First-principles data

| Compound | Case | Method | Remark | Nuclear quadrupole coupling constant C_Q of ¹⁷O [MHz] |
|---|---|---|---|---|
| amorphous InGaZnO4 with a low mass density of 4.75 g cm⁻³ | O atom (bonded to 3 In; 2.87 Å from the defect) at interstitial H (charge -1; as a hydroxyl; nearest metals In at 2.5 Å, Zn at 2.5 Å, In at 2.8 Å, Ga at 2.9 Å and In at 3.0 Å) | LAK on r2SCAN geometries | such values missed their lab check; a learned potential made the glass; metals trap two of the electrons, and in HSE06 such forms are almost never as stable as charge +1 | 4.92 |